DFT results

Formula  Symmetry  System  Functional  Remark  Result
α-Al2O3  R-3c  Bi on Al's site, net spin 1 μB at charge -1 and 0 μB at charge -2  HISS  such values missed their lab check  reorganisation energy λ for q = -1, starting at the q = -2 equilibrium geometry 1.66 eV; HR factor, q = -1, starting at the q = -2 geometry 38; energy of the effective phonon mode at charge -1, 1D configuration coordinate for the -1/-2 transition 37 meV; reorganisation energy λ for q = -2, starting at the q = -1 equilibrium geometry 1.56 eV; HR factor, q = -2, starting at the q = -1 geometry 34; energy of the effective phonon mode at charge -2, 1D configuration coordinate for the -1/-2 transition 38 meV
a-InGaZnO (In:Ga:Zn = 1:2:1)  -  O atom (bonded to 1 In and 2 Ga; to 2 In and 2 Ga without the defect; 3.22 Å from the defect) at interstitial H (charge +1; as a hydroxyl; nearest metals Ga at 2.3 Å, Ga at 2.4 Å, In at 2.8 Å, Ga at 2.9 Å and In at 3.0 Å)  r2SCAN  not checked against measurements; a learned potential made the glass; includes a lasting rearrangement of the glass; without the cell's charged background, about 0.2 eV higher per unit of positive charge; with the core hole its sign may differ  initial-state contribution to the O 1s binding energy shift from the average over O atoms in the defect-free film 0.54 eV; defect-induced initial-state shift in the O 1s binding energy of the same atom -0.13 eV
AlN(0001), with NH2 on three in four of the top Al atoms and NH3 on the rest, then modified (NH2 replaced by F: 1.0 per nm²)  -  recoil ejection of F from the surface, kick along the outward normal to the F atom, which has 1 F-Al bond to the surface and lies 0.80 Å below the highest atom, 1.00 nm² cell at 0 K, one trajectory after a recoil of 9.106 eV  r2SCAN molecular dynamics  -  magnetic moment from the spin density inside the F's atomic spheres at a simulation time of 47.51 fs 0.00 μ_B; magnetic moment from the spin density inside the F's atomic spheres at a simulation time of 54.99 fs 0.00 μ_B
β-Si3N4(0001) with 6.0 NH2/nm² and 6.0 NH/nm²  -  gain peak (mostly the bend of NH bonded to Mo and Si) in the infrared difference spectrum (after less before, reacting groups only, field normal to the surface, 20 cm-1 line width) of the step N-H* + Mo(NtBu)2(NMe2)2 → N-Mo(NtBu)2(NMe2)* + HNMe2, 1.5 nm² cell  r2SCAN+rVV10  not checked against measurements; the product may have lower forms  increase in infrared intensity per cell (equivalent single line of the same height) 54 km/mol
reaction RuCp2* → Ru(cyclo[CCHCHCHCH])(Cp)* + H* on Ru(0001) precovered with 3.8 CO per nm²  -  1.59 nm² cell  harmonic transition-state theory on optB88-vdW//rev-vdW-DF2  the same calculation in rev-vdW-DF2 missed its lab check on clean surfaces' barriers; may be too fast, as any rise to the separated fragments isn't counted  log10 k_fwd (s⁻¹) at 200 °C 10.7; log10 k_fwd (s⁻¹) at 300 °C 11.1; log10 k_fwd (s⁻¹) at 400 °C 11.4
outward Si migration at the Al-terminated (110) surface of TiAl in its γ phase  -  indices of the four-atom cell, 1.5 Si atoms/nm², from its most stable site up to 2.15 Å deep to that on the surface  RPBE on rescaled rev-vdW-DF2 geometries  not checked against measurements; a whole plane shifted sideways, so it may depend on the slab's size; metastable, as a structure with a displaced host atom lies over 1 eV lower; a lower route may have been missed; the saddle leads to a state with a displaced host atom; not the effective barrier, as the route passes a lower minimum that would trap the atom  saddle-point energy relative to the initial site, ZPE not included 0.02 eV
Ge  -  nearest-neighbor N_Ge–Ga_Ge pair, at the measured lattice, charge -1, spin 1/2, about C3v symmetry, nucleus: Ge with 4 Ge at 2.45 to 2.46 Å, 8.27 Å from the atom with the most spin, mean of 6 alike  HSE06  the cell is far too small for this state; sensitive to the k-mesh  net spin within the atom's Voronoi cell 0.008 electrons; s-orbital spin population in the atom's PAW sphere 0.003 electrons; site-projected net spin of p character (PAW sphere) 0.001 electrons
a-InGaZnO (In:Ga:Zn = 2:1:3)  -  Zn atom (bonded to 5 O at 2.03 to 2.19 Å), defect-free, quenched sample 6  r2SCAN with semicore states  such values missed their lab check; a learned potential made the glass  C_Q(⁶⁷Zn) 18.1 MHz
a-Hf0.5Zr0.5O2/a-SiO2 stack  -  Zr atom (bonded to 5 O at 1.94 to 2.16 Å; 2.0 Å from the defect's centre; 1.3 Å into the amorphous Hf0.5Zr0.5O2 from the interface) at an O vacancy (charge +2; 0.3 Å into the amorphous Hf0.5Zr0.5O2 from the interface) in a stack  r2SCAN ΔSCF on HSE06 geometries  atoms' shifts narrowly missed their lab check; one small model of the interface; includes a wider rearrangement of the stack; atoms move off their sites  Zr 3d binding energy shift relative to the average inside the defect-free amorphous Hf0.5Zr0.5O2 0.89 eV
Co adatom at a close-packed Ni(100) step  -  -  transition-state theory on RPBE  the same calculation in r2SCAN+rVV10 missed its lab check on barriers  hopping rate per path for step descent at 25 °C 5.9e-05 s⁻¹; hopping rate per path for step descent at 100 °C 0.14 s⁻¹; hopping rate per path for step descent at 250 °C 1000 s⁻¹; hopping rate per path for step descent at 400 °C 140000 s⁻¹
[Zn(C10H13N2O8)]− in water  -  distorted octahedral, singlet, ligand bound by 2 amine N and 4 carboxyl O, protonated at carboxyl O; ligand, in any protonation state: ethylenediaminetetraacetate  B3LYP-D4/C-PCM with no outer waters  -  maximum harmonic frequency ω_max 3688 cm-1
ScAl  No. 221  point defect S_i, under 1 bar of S2, if no compound forms  RPBE on rescaled r2SCAN geometries  not checked against measurements; beyond the dilute limit, so only a formal value  common logarithm of the equilibrium S-to-host atom ratio in solid solution at 100 °C 3.8; common logarithm of the equilibrium S-to-host atom ratio in solid solution at 400 °C -0.1; common logarithm of the equilibrium S-to-host atom ratio in solid solution at 800 °C -1.9
clean wz-ZnO(10-10) surface  -  ordered monolayer of the carboxylic acid C12H24O2 (R-COOH → RCOO* + H*, R = undecyl, H* on a surface anion)  rev-vdW-DF2  not checked against measurements; a small difference, which magnifies errors  ΔE per added molecule (2.98 → 3.98 molecules/nm², ΔE < 0 favorable) -2.2 eV; ΔE per added molecule (3.98 → 4.47 molecules/nm², ΔE < 0 favorable) -2.0 eV
amorphous In-Ga-Zn oxide (In:Ga:Zn = 1:3:2)  -  O atom (bonded to 1 In, 1 Ga and 1 Zn at 1.84 to 2.15 Å), defect-free, quenched sample 6  r2SCAN with semicore states  such values missed their lab check; a learned potential made the glass  ¹⁷O quadrupolar coupling constant C_Q 3.95 MHz
gas-phase dissociation RhCp(CO)(NCMe)⁺ → RhCp(NCMe)⁺ (rearranged) + CO  -  NCMe: acetonitrile  ωB97M-V//ωB97X-D3(BJ)  not checked against measurements; far from the other functionals  dissociation energy (T = 0 K) 1.51 eV
ferroelectric orthorhombic HfO2  -  point defect Re_Hf  HSE06  spin-orbit coupling matters here, and is left out; less sure for a partly filled d or f shell; an unsure finite-size correction; the host's gap may be too narrow  ε(-3/-5) − Ev 5.21 eV; Ec − ε(-3/-5) 0.88 eV
amorphous InGaZnO4 with 6.9 OH per nm²  -  band of the twist of SiH2 bonded to two O (mixed with the torsion of OH bonded to Si; one mode per cell) at the reacting site after the step O-SiH2(NEt2)* + H2O → O-SiH2(OH)* + HNEt2 (earlier: SiH2(NEt2)2 binds at O-H and loses NEt2 as HNEt2), 1.2 nm² cell  rev-vdW-DF2  not checked against measurements; one small patch, and a learned potential made the glass; the product may have lower forms  surface-normal component of the infrared intensity per cell 4.1 km/mol
W  No. 223  point defect Br_i, most stable site, Br next to 5 W  r2SCAN  -  net Bader charge of bromine -0.87 e; Bader atomic volume of bromine 14.5 Å3
Cu  Fm-3m  Co-F pair (Co on Cu's site and F on Cu's site), 108-site supercell, 2.09 Å apart, on lattice sites 2.53 Å apart, sharing 4 host neighbours  r2SCAN  this method missed its lab check on indium's pairs in Cu and Ag; a lower filling of the d orbitals may be missing  binding energy (positive for attraction) 0.065 eV
GaN  -  nearest-neighbor F_N–Al_Ga pair, charge +1, spin 1/2, about Cs symmetry, nucleus: Ga with 3 N at 1.89 to 1.91 Å, 3.4 Å from the atom with the most spin, mean of 2 alike  HSE06  this charge is never the stable one; the isotropic part lacks core polarization  ⁶⁹Ga principal hyperfine coupling constant (smallest in magnitude) 89.3 MHz; middle principal value of A(⁶⁹Ga) by magnitude 90.3 MHz; largest-magnitude principal value of the ⁶⁹Ga hyperfine tensor 132 MHz
reaction of HF with Si(OH)3–OSi(OH)3 (model compound for SiO2) that cleaves the Si–O linkage in aqueous solution  -  2 further explicit waters, etchant at 1 mol/L, associative path  ωB97M-V/C-PCM//B3LYP-D4  this method missed its lab check  Gibbs free energy of the reactant complex relative to the separated reactants at 25 °C 19.6 kJ/mol; Gibbs free energy of the first transition state (Si-F bond formation and H transfer) relative to the separated reactants at 25 °C 65.2 kJ/mol; relative Gibbs energy of intermediate 1 (adduct, 25 °C, separated reactants = 0) 46.6 kJ/mol; Gibbs free energy change from the separated reactants to the second intermediate, an adduct, at 25 °C 36.8 kJ/mol; Gibbs free energy change from the isolated reactants to transition state 3 (silicon–oxygen bond scission) at 25 °C 37.8 kJ/mol; Gibbs free energy of the product complex relative to the separated reactants at 25 °C 8.9 kJ/mol
pristine Ir(111) slab  -  band of the Ir-C stretch of CH2 bonded to C and Ir (one mode per cell) at the reacting site before the step Et* + H* → C2H6 (earlier: C2H6 dissociates at a bond to H), 1.0 nm² cell  rev-vdW-DF2  such values missed their lab check in r2SCAN+rVV10  band position (harmonic approximation) 462 cm-1
TaC  Fm-3m  free-standing 2.9 nm thick (100) film, 13 atomic layers, 300 K, current along [011]  PBEsol + non-self-consistent spin-orbit coupling on rescaled r2SCAN geometries  not checked against measurements  ballistic-limit G/W 37.4 G₀/nm; ballistic conductance per unit area 1.00 ×10¹⁵ S/m²; ballistic G/A as a fraction of the bulk value 0.930; (σ/τ)/(σ/τ)_bulk at equal constant τ 0.848
silicon monovacancy near the interface of Si2N2O with the (001) face of silicon  -  7.8 Å into the Si from interface 1, at a site bonded to 4 Si  TASK  one site in one model; one charge is only metastable; a nearby site is lower; a lower state of another sort isn't counted; the same calculation in HSE06 missed its lab check  energy of the +2/+1 charge transition level above the valence-band maximum of silicon -0.37 eV; energy of the +1/0 charge transition level above the valence-band maximum of silicon -0.25 eV